Task: estimate the G0W0 with spin-orbit coupling result for Ag$_2$ZnSiTe$_4$ (I$\bar{4}$).
Answer: computed E$_g$ 1.51 eV

Task: estimate the HSE result for the strontium platinum oxide Sr$_2$PtO$_3$ (Immm).
Answer: computed E$_g$ 2.06 eV